We ran DFT (r2SCAN) on cubic InNi2Ta [Fm-3m] and found that its formation energy from the elements is -0.19 eV atom⁻¹.